First-principles data

PBEsol gives Cd4SSeTe2 [P-42m] a me* of 0.05 m₀.

PBE gives a (110)-oriented B4OsRu surface [Pmm2] (7.3 Å thick layer) a density of states N(E) averaged over approximately EF ± 0.2 eV of 0.300 states/eV per atom.